* orthorhombic Sr$_2$CrO$_4$Cl (space group No. 57): r2SCAN+U magnitude of the Cl quadrupole coupling constant 5.44 MHz, max. NQR freq. (Cl) 2.79 MHz
* monoclinic CsAlPo$_2$ (space group No. 15): r2SCAN+rVV10 magnitude of the Al quadrupole coupling constant 1.30 MHz, max. NQR freq. (Al) 0.377 MHz, main component V$_{zz}$ of the EFG tensor at Po -62.9 ×10²¹ V/m², η of the EFG at Po 0.06